Simulation summary

## bcc Ti
vdW-DF-cx results
density of electronic states g(E) within roughly 0.4 eV on either side of the Fermi level: 2.148 states/eV per atom

## monoclinic Al2AsSb (Cm, no. 8), neutral vacancy on the Sb sublattice (site 1 of 2), 32-atom cell
PBE results
mean outward displacement of first-shell atoms from the defect site: -0.214 Å
largest displacement magnitude among host-lattice atoms: 0.689 Å

## tetragonal Ba2ZrSnO6 (P4/mmm, no. 123), neutral vacancy on the O sublattice (next to 1 Sn and 1 Zr), 30-atom cell, from the pure elements
LDA results
remark: doubtful: it includes the strain energy of another functional's geometry
defect formation energy: 4.68 eV

## orthorhombic WMo3Se8 (Pmm2, no. 25), Bi-on-Mo substitution (site 2 of 3), 1 in 6
PBE results
remark: doubtful: it includes the strain energy of another functional's geometry
substitutional energy: 5.05 eV

## orthorhombic CaF2 (Pnma, no. 62), (0 0 1) surface, 3.5 Å film
LDA results
ionization potential (IP): 9.40 eV
lab value: CaF2 (Fm-3m): ionisation energy 11.96 eV (printed as work function, Fermi energy plus half the gap)

## GaS, 2D sheet
LDA results
ionization potential (IP): 5.95 eV

## chalcopyrite LiInSe2, (1 1 0) surface, 6.3 Å film
MACE-MPA-0 (machine-learned potential) results
surface energy: 0.41 J m⁻²

## trigonal HgZnSeTe (P3m1, no. 156), (11-20) surface, 8.6 Å film
PBEsol results
mean nearest-neighbour distance: 2.502 Å
slab thickness between the outermost nuclei: 6.849 Å
min. internuclear distance: 2.368 Å

## TiMoP2 (Imm2)
PBE results
remark: doubtful
density of electronic states g(E) within roughly 0.2 eV on either side of the Fermi level: 0.210 states/eV per atom

## monoclinic Hf2SnS3Se3 (Cm, no. 8)
LAK results
orientationally averaged effective hole mass (harmonic average): 0.556 m0

## monoclinic Pt3NiSi4 (P21/m, no. 11)
r2SCAN results
min. internuclear distance: 2.285 Å

## Cd2SSe (P3m1), (11-20) surface, 6.4 Å film
HSE06 results
CBM depth below vacuum: 3.77 eV

## trigonal Si6GeC5 (P31m, no. 157), neutral Ge-on-C antisite (site 1 of 2), 36-atom cell, from the pure elements
SevenNet-l3i5+D3(BJ) (machine-learned potential) results
defect formation energy: 3.54 eV

## rhombohedral GeCSi6 (R3, no. 146)
r2SCAN results
density of electronic states g(E) within roughly 0.4 eV on either side of the Fermi level: 0.120 states/eV per atom

## monoclinic Fe3CoPt5Ni3 (P2/m, no. 10), neutral vacancy on the Ni sublattice (next to 1 Co, 4 Fe and 7 Pt), 24-atom cell
PBE results
density of electronic states g(E) within roughly 0.4 eV on either side of the Fermi level: 0.867 states/eV per atom
spin polarization ratio near the Fermi energy: -44.62 %
cell spin magnetic moment: 29.63 μ_B
max. atomic spin moment ms: 3.192 μ_B

## hcp Li (P63/mmc, no. 194), Ga substitutional, 1 in 36
SCAN results
remark: doubtful: it includes the strain energy of another functional's geometry
substitutional energy: -0.87 eV